1. FeCo (Pm-3m, no. 221), tensile loading in the [110] direction, uniaxial stress state: PBEsol (remark: past the first instability in PBEsol) transverse strain (perpendicular to the load and to [001], at 15% tensile strain) 0.4 %, transverse strain (perpendicular to the load and to [001], at 17.5% tensile strain) 0.7 %, transverse strain (perpendicular to the load and to [001], at 20% tensile strain) 1.1 %, transverse strain (perpendicular to the load and to [001], at 22.5% tensile strain) 1.2 %, transverse strain (perpendicular to the load and to [001], at 25% tensile strain) 1.6 %, transverse strain (perpendicular to the load and to [001], at 27.5% tensile strain) 2.7 %
2. SiO2 (P42/mnm, no. 136), rutile-type structure, uniaxial tension along [001], other stresses relaxed: r²SCAN (remark: past the first instability in r2SCAN) transverse strain (perpendicular to the load and to [100], at 32.5% tensile strain) -5.7 %
3. W (Im-3m, no. 229), ordered alloy formed by replacing 1 out of every 16 W atoms with Cd, charge-neutral W15Cd cell with Pm-3m symmetry, uniaxial tensile loading along [100], all other stress components relaxed to zero: r²SCAN transverse strain (perpendicular to the load and to [010], at 15% tensile strain) -4.9 %, transverse strain (perpendicular to the load and to [010], at 17.5% tensile strain) -5.8 %, transverse strain (perpendicular to the load and to [010], at 18.8% tensile strain) -6.3 %, transverse strain (perpendicular to the load and to [010], at 20% tensile strain) -6.9 %
4. NbN (Fm-3m, no. 225), under [111] uniaxial compressive stress: r²SCAN (remark: in r2SCAN the structure is unstable, or nearly so, even before it's strained) transverse strain (along [1-10], at 20% compressive strain) 9.5 %
5. TiN (Fm-3m, no. 225), ordered alloy formed by replacing 1 out of every 8 Ti atoms with Cr, neutral Ti7CrN8 cell of symmetry Fm-3m, in tension along [100], other stresses relaxed: r²SCAN (remark: the structure may change to another form before the highest stress; the magnetic moment jumps along the path) transverse strain (along [010], at 22.5% tensile strain) -3.0 %, transverse strain (along [010], at 25% tensile strain) -3.2 %
6. Ru (Fm-3m, no. 225), under [100] uniaxial compressive stress: r²SCAN (remark: run without spin, though a magnetic state lies lower at the highest stress; past the first instability in r2SCAN) transverse strain (along [010], at 10% compressive strain) 3.9 %, transverse strain (along [010], at 12% compressive strain) 4.9 %, transverse strain (along [010], at 14% compressive strain) 6.2 %, transverse strain (along [010], at 14.5% compressive strain) 6.6 %, transverse strain (along [010], at 15% compressive strain) 7.0 %, transverse strain (along [010], at 15.5% compressive strain) 7.4 %
7. AlNi (Pm-3m, no. 221), uniaxial tension along [100] superimposed on a constant hydrostatic pressure of 8 GPa, other stress components relaxed, stress and strain relative to the hydrostatic state: r²SCAN (remark: past the first instability in r2SCAN) transverse strain (perpendicular to the load and to [010], at 37.5% tensile strain) -10.7 %
8. BN (P63/mmc, no. 194), layered hexagonal form, [2-1-10] tension, lateral stresses zero: r2SCAN+rVV10 transverse strain (along [0001], at 15% tensile strain) -1.5 %, transverse strain (along [0001], at 17.5% tensile strain) -2.7 %, transverse strain (along [0001], at 18.8% tensile strain) -2.3 %, transverse strain (along [0001], at 20% tensile strain) -2.9 %, transverse strain (along [0001], at 22.5% tensile strain) -4.0 %
9. Rh (Fm-3m), in tension along [221], other stresses relaxed: r²SCAN transverse strain (perpendicular to the load and to [1-10], at 1% tensile strain) -0.3 %, transverse strain (perpendicular to the load and to [1-10], at 2.5% tensile strain) -0.8 %, transverse strain (perpendicular to the load and to [1-10], at 5% tensile strain) -1.6 %, transverse strain (perpendicular to the load and to [1-10], at 7.5% tensile strain) -2.5 %
10. SnO2 (P42/mnm, no. 136), rutile-type structure, uniaxial tension along [100], other stresses relaxed: r²SCAN transverse strain (along [010], at 1% tensile strain) -0.6 %, transverse strain (along [010], at 2.5% tensile strain) -1.5 %, transverse strain (along [010], at 5% tensile strain) -3.0 %, transverse strain (along [010], at 7.5% tensile strain) -4.3 %, transverse strain (along [010], at 10% tensile strain) -5.6 %, transverse strain (along [010], at 12.5% tensile strain) -6.8 %
11. WC (P-6m2), WC-type structure, under a constant hydrostatic pressure of 4 GPa, in tension along [2-1-10], other stresses relaxed, stress and strain counted from the hydrostatic state: r²SCAN transverse strain (along [0001], at 1% tensile strain) -0.1 %, transverse strain (along [0001], at 2.5% tensile strain) -0.3 %, transverse strain (along [0001], at 5% tensile strain) -0.6 %, transverse strain (along [0001], at 7.5% tensile strain) -0.9 %, transverse strain (along [0001], at 10% tensile strain) -1.2 %, transverse strain (along [0001], at 12.5% tensile strain) -1.5 %
12. SrF2 (Fm-3m, no. 225), CaF2-type, under uniaxial tensile stress along [100]: r²SCAN transverse strain (perpendicular to the load and to [010], at 15% tensile strain) -3.2 %
13. HfSi2 (Cmcm, no. 63), C49 (axes c < a < b), relaxed uniaxial tension in the [010] direction: r²SCAN transverse strain (along [100], at 15% tensile strain) -2.7 %, transverse strain (along [100], at 17.5% tensile strain) -3.1 %, transverse strain (along [100], at 20% tensile strain) -3.4 %, transverse strain (along [100], at 22.5% tensile strain) -4.0 %, transverse strain (along [100], at 25% tensile strain) -4.6 %, transverse strain (along [100], at 27.5% tensile strain) -5.5 %
14. Mo (Im-3m, no. 229), ordered alloy formed by replacing 1 out of every 16 Mo atoms with Sc, charge-neutral Mo15Sc cell with Pm-3m symmetry, uniaxial tensile loading along [100], all other stress components relaxed to zero: r²SCAN transverse strain (along [010], at 13.9% tensile strain) -3.6 %, transverse strain (along [010], at 15% tensile strain) -4.0 %, transverse strain (along [010], at 16.2% tensile strain) -4.4 %, transverse strain (along [010], at 17.5% tensile strain) -4.8 %
15. Cu (Fm-3m), in tension along [211], other stresses relaxed: r²SCAN (remark: past the first instability in r2SCAN) transverse strain (perpendicular to the load and to [01-1], at 10% tensile strain) -2.9 %, transverse strain (perpendicular to the load and to [01-1], at 12.5% tensile strain) -3.9 %, transverse strain (perpendicular to the load and to [01-1], at 15% tensile strain) -4.9 %, transverse strain (perpendicular to the load and to [01-1], at 17.5% tensile strain) -6.1 %, transverse strain (perpendicular to the load and to [01-1], at 20% tensile strain) -7.2 %, transverse strain (perpendicular to the load and to [01-1], at 22.5% tensile strain) -8.4 %
16. HfB2 (P6/mmm), AlB2-type structure, in tension along [2-1-10], other stresses relaxed: r²SCAN (remark: past the first instability in r2SCAN) transverse strain (perpendicular to the load and to [0001], at 27.5% tensile strain) -1.3 %, transverse strain (perpendicular to the load and to [0001], at 30% tensile strain) -1.6 %, transverse strain (perpendicular to the load and to [0001], at 32.5% tensile strain) -1.9 %
17. Sb2Te3 (R-3m), tetradymite structure, in tension along [2-1-10], other stresses relaxed: r2SCAN+rVV10 transverse strain (along [01-10], at 1% tensile strain) -0.2 %, transverse strain (along [01-10], at 2.5% tensile strain) -0.6 %, transverse strain (along [01-10], at 5% tensile strain) -1.3 %
18. Y2O3 (Ia-3, no. 206), cubic bixbyite, relaxed uniaxial tension in the [100] direction: r²SCAN (remark: past the first instability in r2SCAN) transverse strain (perpendicular to the load and to [010], at 20% tensile strain) -3.9 %, transverse strain (perpendicular to the load and to [010], at 20.6% tensile strain) -2.9 %, transverse strain (perpendicular to the load and to [010], at 21.2% tensile strain) -2.3 %, transverse strain (perpendicular to the load and to [010], at 22.5% tensile strain) -0.2 %, transverse strain (perpendicular to the load and to [010], at 23.1% tensile strain) 0.6 %, transverse strain (perpendicular to the load and to [010], at 23.8% tensile strain) 1.4 %
19. CoAl (Pm-3m), under a constant hydrostatic pressure of 4 GPa, in tension along [111], other stresses relaxed, stress and strain counted from the hydrostatic state: r²SCAN (remark: run without spin, though a magnetic state lies lower at the highest stress) transverse strain (perpendicular to the load and to [1-10], at 1% tensile strain) -0.2 %, transverse strain (perpendicular to the load and to [1-10], at 2.5% tensile strain) -0.5 %, transverse strain (perpendicular to the load and to [1-10], at 5% tensile strain) -0.9 %, transverse strain (perpendicular to the load and to [1-10], at 7.5% tensile strain) -1.4 %, transverse strain (perpendicular to the load and to [1-10], at 10% tensile strain) -1.8 %, transverse strain (perpendicular to the load and to [1-10], at 12.5% tensile strain) -2.3 %
20. W5Si3 (I4/mcm), W5Si3-type structure, in tension along [001], other stresses relaxed: r²SCAN transverse strain (along [100], at 1% tensile strain) -0.2 %, transverse strain (along [100], at 2.5% tensile strain) -0.6 %, transverse strain (along [100], at 5% tensile strain) -1.2 %
21. AlNi3 (Pm-3m, no. 221), L1_2 phase, under uniaxial tensile stress along [111]: PBEsol (remark: past the first instability in PBEsol) transverse strain (perpendicular to the load and to [1-10], at 12.5% tensile strain) -1.8 %, transverse strain (perpendicular to the load and to [1-10], at 15% tensile strain) -2.0 %, transverse strain (perpendicular to the load and to [1-10], at 17.5% tensile strain) -2.3 %, transverse strain (perpendicular to the load and to [1-10], at 20% tensile strain) -2.5 %, transverse strain (perpendicular to the load and to [1-10], at 22.5% tensile strain) -2.6 %, transverse strain (perpendicular to the load and to [1-10], at 25% tensile strain) -2.7 %
22. TaSi2 (P6222, no. 180), C40 phase, under uniaxial tensile stress along [0001]: r²SCAN transverse strain (perpendicular to the load and to [2-1-10], at 15% tensile strain) -2.4 %
23. ZrN (Fm-3m, no. 225), under [111] uniaxial compressive stress: r²SCAN transverse strain (perpendicular to the load and to [1-10], at 12% compressive strain) 3.9 %, transverse strain (perpendicular to the load and to [1-10], at 14% compressive strain) 4.7 %, transverse strain (perpendicular to the load and to [1-10], at 16% compressive strain) 5.6 %, transverse strain (perpendicular to the load and to [1-10], at 18% compressive strain) 6.5 %, transverse strain (perpendicular to the load and to [1-10], at 20% compressive strain) 7.7 %, transverse strain (perpendicular to the load and to [1-10], at 22% compressive strain) 8.9 %
24. Ti2N (P42/mnm, no. 136), anti-rutile-type structure, in tension along [001], other stresses relaxed: r²SCAN transverse strain (along [100], at 15% tensile strain) -3.0 %, transverse strain (along [100], at 17.5% tensile strain) -3.5 %, transverse strain (along [100], at 20% tensile strain) -3.9 %, transverse strain (along [100], at 22.5% tensile strain) -4.4 %, transverse strain (along [100], at 25% tensile strain) -4.8 %, transverse strain (along [100], at 27.5% tensile strain) -5.3 %
25. Al2Pt (Fm-3m, no. 225), cubic fluorite, compressed along [111] with the remaining strain components free to relax: r²SCAN transverse strain (along [1-10], at 0.8% compressive strain) 0.3 %, transverse strain (along [1-10], at 2% compressive strain) 0.7 %, transverse strain (along [1-10], at 4% compressive strain) 1.4 %, transverse strain (along [1-10], at 6% compressive strain) 2.1 %
26. ZrBaO3 (Pm-3m, no. 221), cubic perovskite, uniaxial tensile stress along [111], all other stress components zero: r²SCAN (remark: past the first instability in r2SCAN) transverse strain (perpendicular to the load and to [1-10], at 52.5% tensile strain) -7.1 %, transverse strain (perpendicular to the load and to [1-10], at 55% tensile strain) -7.3 %, transverse strain (perpendicular to the load and to [1-10], at 57.5% tensile strain) -7.4 %
27. GaN (P63mc, no. 186), ordered alloy formed by replacing 1 out of every 8 Ga atoms with Mg, B4 parent lattice, cell formula Ga7MgN8, cell symmetry P3m1, total charge 0, tensile axis [0001], uniaxial stress conditions: r²SCAN (remark: run without spin, though a magnetic state lies lower at the highest stress) transverse strain (perpendicular to the load and to [2-1-10], at 1% tensile strain) -0.2 %, transverse strain (perpendicular to the load and to [2-1-10], at 2.5% tensile strain) -0.6 %, transverse strain (perpendicular to the load and to [2-1-10], at 5% tensile strain) -1.0 %, transverse strain (perpendicular to the load and to [2-1-10], at 7.5% tensile strain) -1.3 %, transverse strain (perpendicular to the load and to [2-1-10], at 10% tensile strain) -1.6 %, transverse strain (perpendicular to the load and to [2-1-10], at 12.5% tensile strain) -1.7 %
28. Ti2AlC (P63/mmc), MAX-phase structure, in tension along [10-10], other stresses relaxed: r²SCAN transverse strain (perpendicular to the load and to [-12-10], at 1% tensile strain) -0.2 %, transverse strain (perpendicular to the load and to [-12-10], at 2.5% tensile strain) -0.4 %, transverse strain (perpendicular to the load and to [-12-10], at 5% tensile strain) -0.9 %, transverse strain (perpendicular to the load and to [-12-10], at 7.5% tensile strain) -1.3 %, transverse strain (perpendicular to the load and to [-12-10], at 10% tensile strain) -1.7 %, transverse strain (perpendicular to the load and to [-12-10], at 12.5% tensile strain) -2.2 %